EuPtSb (space group Pnma) was studied in r2SCAN meta-GGA, where its average volume of europium atoms by Bader partitioning equals 19.3 Å³, its average volume of platinum atoms by Bader partitioning equals 26.1 Å³ and its average volume of antimony atoms by Bader partitioning equals 24.8 Å³. Within r2SCAN meta-GGA, Rh7Bi4S4 (space group C2/m) is found to have a number of 3p electrons per sulfur atom in filled states of 4.4 and a S 3p-band center vs. EF (occupied states) of -4.80 eV.